| formula | space group | system | functional | remark | result |
|---|---|---|---|---|---|
| non-crystalline In–Ga–Zn oxide with [In]:[Ga]:[Zn] = 1:2:1 | - | O atom (bonded to 3 Ga; 1.70 Å from the defect) at interstitial H (charge -1; as a hydroxyl; nearest metals Ga at 2.5 Å, Ga at 2.6 Å, Ga at 2.6 Å, Ga at 2.6 Å and In at 2.6 Å) | r²SCAN | not checked against measurements; a learned potential made the glass; metals trap two of the electrons, and in HSE06 such forms are almost never as stable as charge +1; without the cell's charged background, about 0.2 eV higher per unit of positive charge; with the core hole its sign may differ | initial-state ΔBE(O 1s) vs. the O mean in the defect-free film -0.13 eV; ΔE_B(O 1s, initial state) with respect to the same site in the defect-free cell 0.17 eV |
| the gas-phase reaction Mg(iPr)Cl → MgCl + iPr | - | - | a collision-limit estimate on ωB97M-V//PBE0-D3(BJ) | not checked against measurements | upper bound on log10(k∞/s⁻¹) at 200 °C -5.9; upper bound on log10(k∞/s⁻¹) at 300 °C -1.7; upper bound on log10(k∞/s⁻¹) at 400 °C 1.3 |
| BPSG dielectric containing three boron and two phosphorus atoms per 14 silicon atoms (represented by Si₂₈B₆P₄O₇₅) | - | one CH4 molecule, energetically preferred site in one glass model, centered 3.03 Å from the nearest atom of the unperturbed network, closest approach H–O at 2.47 Å | rev-vdW-DF2 on r2SCAN+rVV10 geometries | not checked against measurements; the glass is a bond-switching model | insertion energy (from the gas phase, negative when bound) -0.25 eV |
| gallium arsenide GaAs | F4̄3m | interstitial Na at the intrinsic stacking fault on (111), net charge +1, measured from its minimum-energy bulk position on whichever side of the polar fault is lower in energy | r2SCAN (VASP) | not checked against measurements; uncertain by about 0.005 eV from the potential step across the fault | relative defect energy ΔE at a site with 3 gallium and 3 arsenic neighbours, 1.6 Å from the fault mid-plane on the cation-face side -0.443 eV; relative defect energy ΔE at a site with 4 gallium and 6 arsenic neighbours, 4.5 Å from the fault mid-plane on the cation-face side -0.014 eV; E_site (4.5 Å from the fault midplane toward the anion face, neighbors: 4 As) 0.154 eV; site energy E_site for a position adjacent to 4 As and offset 5.3 Å from the middle of the fault toward the cation-polar face 0.158 eV; E_site (11.1 Å from the fault midplane toward the anion face, neighbors: 4 As) 0.166 eV |
| D022 VNi₃ | - | DFT-r2SCAN optimised crystal structure | LAK | - | G/A (ballistic) across (001) 0.628 ×10¹⁵ S/m²; G/A (ballistic) across (100) 0.560 ×10¹⁵ S/m²; G/A (ballistic) across (110) 0.597 ×10¹⁵ S/m²; G/A (ballistic) across (101) 0.582 ×10¹⁵ S/m²; G/A (ballistic) across (111) 0.608 ×10¹⁵ S/m² |
| bixbyite In₂O₃ | Ia3̄ | Siᵢ migration, path: the lowest for long-range travel, charge +4 | r²SCAN | not checked against measurements | activation barrier for hopping 2.35 eV; migration volume (positive if pressure raises the barrier) -6.7 Å³; dE_m/dε for in-plane biaxial strain, (001) plane (ε > 0 in tension, min. over orientations) -64 meV/%; highest slope of migration energy vs. tensile biaxial strain in the (001) plane among hop orientations 168 meV/%; minimum strain derivative of the migration barrier over orientations, uniaxial stress along [110] (tensile strain positive) -39 meV/%; max. dE_m/dε over orientations (uniaxial stress ∥ [110], tensile ε > 0) 154 meV/% |
| gaseous TiF2(NH2) | - | name: amidodifluorotitanium | ωB97M-V without VV10//ωB97X-D3(BJ) | not checked against measurements | isotropic static electronic polarizability 6.51 Å³ |
| BH* → B* + H* on Cu(111) | - | - | RPBE//rev-vdW-DF2 | not checked against measurements | energy of reaction with all species adsorbed separately 1.09 eV |
| cyclo[C(CHCH)CHCHCHCH]_ad + O_ad → cyclo[C(CHC)CHCHCHCH]_ad + OH_ad on the (111) surface of Ir | - | - | harmonic transition-state theory on rev-vdW-DF2 | this method missed its lab check on barriers | lg(k_f/s⁻¹) at 200 °C, site-normalised, unit coverages 0.0; lg(k_f/s⁻¹) at 300 °C, site-normalised, unit coverages 2.4; lg(k_f/s⁻¹) at 400 °C, site-normalised, unit coverages 4.0; lg(k_rev/s⁻¹) at 300 °C, site-normalised, unit coverages 4.8 |
| gaseous Al(tBu)2⁻ | - | anion of: bis(tert-butyl)aluminium | ωB97M-V//ωB97X-D3(BJ) | - | 2S+1 (ground state) 1 |
| free pair of neutral cobalt and tin atoms | - | lowest-lying state found, unrestricted orbitals | scalar-relativistic MP2 | unlike r2SCAN's | 2M_S at R = 0.7 Å 1 |
| dissociation of adsorbed CF₂O into adsorbed CFO and F on Rh(211) | - | - | r2SCAN+rVV10//rev-vdW-DF2 | the same calculation in rev-vdW-DF2 missed its lab check; the slab's lower magnetic state isn't used | forward barrier E_a,fwd, referenced to the adsorbed reactant 0.26 eV; apparent activation barrier, referenced to the gas-phase reactant -0.90 eV |
| free pair of neutral silicon and copper atoms | - | most stable electronic state found, E = 0 for the dissociated atoms | scalar-relativistic LDA | not checked against measurements | interatomic potential energy U(r) at r = 0.5 Å 784.3 eV; interatomic potential energy U(r) at r = 0.6 Å 454.2 eV; interatomic potential energy U(r) at r = 0.7 Å 265.6 eV; interatomic potential energy U(r) at r = 0.8 Å 151.3 eV; interatomic potential energy U(r) at r = 0.9 Å 87.89 eV; interatomic potential energy U(r) at r = 1 Å 52.46 eV |
| gas-phase oxidative-addition pathway from Ni(CO)₃ + Si₂H₆ to Ni(SiH₃)₂(CO)₃ | - | - | ωB97M-V//ωB97X-D3(BJ) | this method missed its lab check on transition metals' reaction enthalpies; the bond is only partly broken in the product | enthalpy of reaction at 298 K -28.1 kJ/mol; Δ_rG(100 °C, 1 bar) 31.6 kJ/mol; Δ_rG(200 °C, 1 bar) 48.4 kJ/mol; Δ_rG(300 °C, 1 bar) 65.2 kJ/mol; Δ_rG(400 °C, 1 bar) 81.9 kJ/mol |
| cubic rocksalt (B1) GaN doped with titanium on 12.5% of the cation sites, charge-balanced by vacancies on 4.17% of the cation sites | - | σ = 0, single SQS configuration, Ga₄₀Ti₆N₄₈ | HSE06 on r2SCAN+rVV10 geometries | this method missed its lab check | calculated VBM–CBM gap (counting any defect levels) 2.55 eV |
| amorphous InGaZnO₄ with a surface OH density of 6.9 nm⁻² | - | Mo atom (bonded to 2 O and 2 Cl, and to 2 O of the surface) of intact adsorbed MoO2Cl2, surface concentration Γ = 0.86 nm⁻² | r2SCAN on r2SCAN+rVV10 geometries | one small patch, and a learned potential made the glass; the surface is metastable, as it has a lower form; partly dissociated, with a bond stretched by over 18%; at best metastable, as a reacted form is lower; a bond of the surface opens | Bader atomic charge q(Mo) in the electronic ground state 2.62 e |